DFT-r2SCAN predicts that a neutral Se vacancy defect (VSe) in tetragonal La₂AsSe (I4₁/amd, No. 141) (32-atom cell, from the pure elements) has a formation energy of 5.20 eV.
vdW-DF gives a neutral Cr vacancy defect (VCr) in cubic CrCaNaH₆ (F4̄3m, No. 216) (36-atom cell, from the pure elements) (remark: doubtful: it includes the strain energy of another functional's geometry) a formation energy of 2.42 eV.
DFT-r2SCAN predicts that a neutral Zn vacancy defect (Va(Zn)) in tetragonal Zn₂Pd₉V (P4/mmm, No. 123) (48-atom cell, from the pure elements) has a formation energy of 2.58 eV.
AM05 gives neutral Ta on the W site (TaW) (14-fold site) in monoclinic Mo₂W₃Ta₂ (C2/m, No. 12) (28-atom cell, from the pure elements) (remark: doubtful: it includes the strain energy of another functional's geometry) a formation energy of -0.21 eV.
r²SCAN-L gives a neutral Te vacancy defect (VTe) in trigonal ordered SnS₁.₅Te₀.₅ (P3m1, No. 156) (24-atom cell, from the pure elements) (remark: doubtful: it includes the strain energy of another functional's geometry) a formation energy of 0.39 eV.
DFT-r2SCAN predicts that neutral Al on the Ge site (AlGe) in tetragonal AlCo₆Ge (P4/mmm, No. 123) (32-atom cell, from the pure elements) has a formation energy of -0.81 eV.
TM predicts that a neutral Se interstitial in Sb2SeTe2 (Pnma) (40-atom cell, from the pure elements) (remark: doubtful: it includes the strain energy of another functional's geometry) has a formation energy of 0.23 eV.
DFT-PBEsol predicts that a neutral Yb vacancy defect (VYb) in lanthanum ytterbium oxide perovskite (40-atom cell, from the pure elements) (remark: doubtful) has a formation energy of 9.66 eV.
DFT-PBEsol predicts that a neutral H vacancy defect (VH) in cubic antiperovskite Na₃TeH (40-atom cell, from the pure elements) has a formation energy of 1.14 eV.
WC predicts that a neutral Pd vacancy in LiPd2 (Fd-3m) (24-atom cell, Li-rich) (remark: doubtful: it includes the strain energy of another functional's geometry) has a formation energy of 1.44 eV.
SCAN+rVV10 gives a neutral In vacancy defect (VIn) (site 1 of 2) in tetragonal BiIn₂Au₂Sb (P4̄m2, No. 115) (24-atom cell, from the pure elements) a formation energy of 1.09 eV.
SOGGA predicts that a neutral F vacancy defect (VF) (site 1 of 6) in a sheet of CaSb₂F₁₂ (30-atom cell, from the pure elements) (remark: doubtful: it includes the strain energy of another functional's geometry) has a formation energy of 3.66 eV.
DFT (LDA) predicts that a neutral Se vacancy defect (VSe) (site 1 of 2) in monoclinic Sn₃TiS₄Se₄ (C2, No. 5) (24-atom cell, from the pure elements) (remark: doubtful: it includes the strain energy of another functional's geometry) has a formation energy of 0.84 eV.
DFT-HSE06 predicts that neutral La on the Al site (LaAl) in cubic Al₂La₆O (Fm3̄m, No. 225) (36-atom cell, from the pure elements) (remark: doubtful: it includes the strain energy of another functional's geometry) has a formation energy of 2.09 eV.
DFT-r2SCAN gives a neutral Co vacancy defect (VCo) (next to 6 Co, 2 Ru and 4 Ta) in tetragonal Co₃Ru₃Ta₂ (P4mm, No. 99) (32-atom cell, from the pure elements) a formation energy of 2.02 eV.
DFT-PBEsol gives the neutral Cd self-interstitial (Cdᵢ) in tetragonal Cd₄OF₆ (P4₂/nmc, No. 137) (44-atom cell, from the pure elements) a formation energy of 1.72 eV.
MACE-MPA-0+D3(BJ) (machine-learned potential) gives a neutral Hg vacancy defect (VHg) (site 1 of 2) in trigonal Hg₂Cd₄Se₅Te (P3m1, No. 156) (48-atom cell, from the pure elements) a formation energy of 0.90 eV.
DFT-HSE06 predicts that a neutral W vacancy (next to 4 Ti and 4 W) in TiW (Pmmn) (32-atom cell, Ti-rich) (remark: doubtful: it includes the strain energy of another functional's geometry) has a formation energy of 2.63 eV.
DFT-PBEsol predicts that neutral Ga on the Si site (GaSi) in orthorhombic Ga₃Ba₂Si (Fmmm, No. 69) (24-atom cell, from the pure elements) has a formation energy of 0.17 eV.
PET-OMat-S (machine-learned potential) gives a neutral Co vacancy defect (VCo) in tetragonal Ni₂PtCo (I4̄m2, No. 119) (32-atom cell, from the pure elements) a formation energy of 1.36 eV.
DFT (LDA) gives neutral Sn on the Si site (SnSi) in tetragonal ordered Sn₀.₂₅Ge₀.₂₅Si₀.₅O₂ (P4̄, No. 81) (24-atom cell, from the pure elements) (remark: doubtful: it includes the strain energy of another functional's geometry) a formation energy of 4.80 eV.
DFT (LDA) predicts that a neutral Se vacancy defect (VSe) (site 5 of 7) in monoclinic ordered Cd₀.₅Zn₀.₅Se₀.₈₇₅Te₀.₁₂₅ (Pm, No. 6) (32-atom cell, from the pure elements) (remark: doubtful: it includes the strain energy of another functional's geometry) has a formation energy of 3.33 eV.
PET-OMAD-S (machine-learned potential) predicts that a neutral Mg vacancy defect (VMg) (next to 1 Ga, 10 Mg and 1 Zn) in hexagonal GaZnMg₁₄ (P6̄m2, No. 187) (48-atom cell, from the pure elements) has a formation energy of 0.72 eV.
DFT-r2SCAN predicts that a neutral Bi vacancy defect (VBi) (site 1 of 2) in monoclinic BiCaO₃ (C2/c, No. 15) (40-atom cell, from the pure elements) has a formation energy of 5.39 eV.